Computed values

formula & space group & case & method & remark & result & experiment \\
\hline
HfMo$_{2}$(110) (Fd$\bar{3}$m) on a Cu(110) (Fm$\bar{3}$m) substrate, fit 4 & - & - & r2SCAN+rVV10 & - & work of separation 3.85 J/m^2; d$_{min}$ (film–substrate) 2.37 angstrom; contact potential difference (CPD) -0.715 eV & - \\
LiZnN(110) (F$\bar{4}$3m)/HfO$_{2}$(110) (Fm$\bar{3}$m) interface & - & - & r2SCAN+rVV10 with HSE06 band edges & - & E$_{v}$(LiZnN) - E$_{v}$(HfO$_{2}$) 1.84 eV; E$_{c}$(LiZnN) - E$_{c}$(HfO$_{2}$) -1.69 eV & - \\
Rh(100) (Fm$\bar{3}$m) on a Ba$_{2}$SnO$_{4}$(001) (I4/mmm) substrate, fit 2 & - & - & r2SCAN+rVV10 & this method failed a lab check: work of separation & work of separation 1.11 J/m^2 & - \\
β-Al$_{0.5}$In$_{0.25}$Ga$_{1.25}$O$_{3}$–β-Ga$_{1.5}$Al$_{0.5}$O$_{3}$ heterointerface, coherently strained to (010)-oriented β-Ga$_{2}$O$_{3}$ & - & - & a dielectric-dependent hybrid + SOC & - & E$_{c}$(β-Ga1.5Al0.5O3) - E$_{c}$(β-Al0.5In0.25Ga1.25O3) 0.234 eV; calculated bandgap of β-Al$_{0.5}$In$_{0.25}$Ga$_{1.25}$O$_{3}$ 5.17 eV; calculated bandgap of β-Ga1.5Al0.5O3 5.44 eV & - \\
TlBiS$_{2}$(01$\bar{1}$2) (R$\bar{3}$m)/Sb$_{2}$Te$_{3}$(0001) (R$\bar{3}$m) interface, fit 2 & - & - & r2SCAN+rVV10 with HSE06 band edges & - & E$_{v}$(TlBiS$_{2}$) - E$_{v}$(Sb$_{2}$Te$_{3}$) -0.109 eV; E$_{c}$(TlBiS$_{2}$) - E$_{c}$(Sb$_{2}$Te$_{3}$) 0.0762 eV & - \\
ZrMo$_{2}$O$_{8}$(001) (C2/c)/InSb(110) (F$\bar{4}$3m) interface & - & - & r2SCAN+rVV10 with HSE06 band edges & - & E$_{v}$(ZrMo$_{2}$O$_{8}$) - E$_{v}$(InSb) -3.84 eV; E$_{c}$(ZrMo$_{2}$O$_{8}$) - E$_{c}$(InSb) 0.398 eV & - \\
R-3 ZnPdF6(01-12) on R-3m Sr3P2O8(01-12), fit 2 & - & - & r2SCAN+rVV10 & - & work of separation 0.915 J/m^2; d$_{min}$ (film–substrate) 1.93 angstrom; interfacial dipole shift 2.03 eV & - \\
Ni$_{3}$Ir on top of a-ZrO$_{2}$ & - & - & r²SCAN & a learned potential made the glass & work function Φ of the detached electrode 4.43 eV; unrelaxed interfacial separation energy per unit area 2.12 J/m^2 & - \\
InSe/PbI$_{2}$ vdW heterojunction & - & - & HSE06 with r2SCAN's spin-orbit shift & - & calculated bandgap of PbI$_{2}$ 2.54 eV; calculated bandgap of InSe 2.39 eV & - \\
ScAs(100) (Fm$\bar{3}$m) on top of BaO(100) (Fm$\bar{3}$m), fit 2 & - & - & r2SCAN+rVV10 with HSE06 band edges & this method failed a lab check: a barrier's change between two metals on one substrate & Schottky barrier Φ$_{n}$ 1.38 eV; Schottky barrier Φ$_{p}$ 1.85 eV & - \\
NbRu on top of a-SiO$_{2}$ & - & - & r2SCAN with HSE06 band edges & a learned potential made the glass; doubtful & Schottky barrier Φ$_{p}$ 5.12 eV & - \\
GaN covered by a-Si$_{0.6}$Ga$_{0.4}$O$_{1.8}$ & - & - & r2SCAN with hybrid band edges & a learned potential made the glass & valence-edge offset (hole barrier) 1.90 eV & - \\
Zr$_{2}$CuAl$_{5}$ & Pbam & - & r²SCAN & - & net magnetization 0.00 μB/atom & - \\
Pt(111) in contact with wurtzite-structured ZnO(11$\bar{2}$0) & - & - & r2SCAN+rVV10 & this method failed a lab check: a work of adhesion's change between two substrates & work of separation 1.52 J/m^2; work of adhesion (capped at twice the metal surface energy) 1.52 J/m^2; equilibrium contact angle 106 ° & - \\
IrO$_{2}$(100) (P4$_{2}$/mnm) on a ZrO$_{2}$(100) (P4$_{2}$/nmc) substrate & - & - & r2SCAN+rVV10 & this method failed a lab check: work of separation & work of separation 2.16 J/m^2 & - \\
Pnma CaTiO3 (010)/I-42m Cu2ZnGeS4 (001) & - & - & r2SCAN+rVV10 with HSE06 band edges & - & E$_{v}$(CaTiO$_{3}$) - E$_{v}$(Cu$_{2}$ZnGeS$_{4}$) -1.61 eV; E$_{c}$(CaTiO$_{3}$) - E$_{c}$(Cu$_{2}$ZnGeS$_{4}$) 0.657 eV & - \\
Ag(100) (Fm$\bar{3}$m) on a NaCl(100) (Fm$\bar{3}$m) substrate & - & - & r2SCAN+rVV10 & - & d$_{min}$ (film–substrate) 2.88 angstrom; interfacial dipole shift 0.990 eV & - \\
MoTeS on MgPSe3 & - & - & r2SCAN+rVV10 & - & adhesion energy 15.0 meV/Å²; d$_{interlayer}$ 3.48 angstrom; dipole-induced potential step at the interface 0.123 eV & - \\
Cr3Si on Si(001) & - & - & r2SCAN with HSE06 band edges & - & Schottky barrier Φ$_{n}$ 0.552 eV; Schottky barrier Φ$_{p}$ 0.567 eV & - \\
WSe$_{2}$/PtSe$_{2}$ vdW heterojunction & - & - & r2SCAN+rVV10 with HSE06 band edges & - & E$_{c}$(WSe$_{2}$) - E$_{c}$(PtSe$_{2}$) 0.523 eV & - \\
TmOI(001) (P4/nmm)/Si(100) (Fd$\bar{3}$m) interface & - & - & r2SCAN+rVV10 with HSE06 band edges & 4f levels left out & E$_{v}$(TmOI) - E$_{v}$(Si) -1.32 eV; E$_{c}$(TmOI) - E$_{c}$(Si) 1.58 eV & - \\
TaC(100) (Fm$\bar{3}$m) on a Cu$_{2}$ZnGeTe$_{4}$(001) (I$\bar{4}$) substrate & - & - & r2SCAN+rVV10 & - & d$_{min}$ (film–substrate) 2.03 angstrom; interfacial dipole shift -1.37 eV & - \\
YSb(100) (Fm$\bar{3}$m) on a K$_{2}$PdCl$_{6}$(100) (Fm$\bar{3}$m) substrate & - & - & r2SCAN+rVV10 & - & d$_{min}$ (film–substrate) 2.62 angstrom; interfacial dipole shift -0.971 eV & - \\
InGaP$_{2}$(112) (P$\bar{4}$m2) [zincblende (110)]/MoSe$_{2}$(0001) (P6$_{3}$/mmc) interface & - & - & r2SCAN+rVV10 with HSE06 band edges & - & E$_{v}$(InGaP$_{2}$) - E$_{v}$(MoSe$_{2}$) -0.168 eV; E$_{c}$(InGaP$_{2}$) - E$_{c}$(MoSe$_{2}$) 0.211 eV & - \\
Ni$_{2}$Si(101) (Pnma) on a Co$_{2}$Si(101) (Pnma) substrate, fit 2 & - & - & r2SCAN+rVV10 & - & work of separation 5.60 J/m^2; d$_{min}$ (film–substrate) 2.25 angstrom; contact potential difference (CPD) 0.0188 eV & - \\
R-3m NaInSe2(01-12) on F-43m GaAs(111)B, fit 3 & - & - & r2SCAN+rVV10 & - & work of separation 0.960 J/m^2; d$_{min}$ (film–substrate) 2.37 angstrom; interfacial dipole shift -0.589 eV & - \\
PbTi0.25Zr0.75O3–Sr0.5Pb0.5Hf0.75Ti0.25O3 heterointerface, coherently strained to (001)-oriented PbTi0.25Zr0.75O3 & - & - & a dielectric-dependent hybrid + SOC & - & E$_{v}$(PbTi0.25Zr0.75O3) - E$_{v}$(Sr0.5Pb0.5Hf0.75Ti0.25O3) 0.0426 eV; calculated bandgap of PbTi0.25Zr0.75O3 3.23 eV; calculated bandgap of Sr$_{0.5}$Pb$_{0.5}$Hf$_{0.75}$Ti$_{0.25}$O$_{3}$ 3.54 eV & - \\
P63/mmc Tm(10-10) on I4/mmm Sr3Ti2O7(001) & - & - & r2SCAN+rVV10 with HSE06 band edges & this method failed a lab check: a barrier's change between two metals on one substrate; 4f levels left out & Schottky barrier Φ$_{n}$ 0.0288 eV; Schottky barrier Φ$_{p}$ 3.42 eV & - \\
Zr5GaSn3 & P63/mcm & (11-20) surface & r²SCAN & - & E$_{vac}$ − E$_{F}$ 4.03 eV & - \\
P41212 SiO2(101) on P63mc GaN(11-20), fit 2 & - & - & r2SCAN+rVV10 with HSE06 band edges & - & E$_{v}$(SiO$_{2}$) - E$_{v}$(GaN) -1.96 eV; E$_{c}$(SiO$_{2}$) - E$_{c}$(GaN) 2.40 eV & the interface of GaN with SiO2: valence band offset 2.4 eV (GaN's edge is the higher, ALD film, XPS), conduction band offset 3.6 eV (SiO2's edge is the higher, MBE film, in situ XPS/UPS) \\
KDyS$_{2}$(10$\bar{1}$4) (R$\bar{3}$m)/CdS(110) (F$\bar{4}$3m) interface & - & - & r2SCAN+rVV10 with HSE06 band edges & 4f levels left out & E$_{v}$(KDyS$_{2}$) - E$_{v}$(CdS) -0.389 eV; E$_{c}$(KDyS$_{2}$) - E$_{c}$(CdS) 0.662 eV & - \\
OsSn on amorphous ZrO2 & - & - & r²SCAN & a learned potential made the glass; this method failed a lab check: effective work function on HfO₂ & eWF 4.41 eV & - \\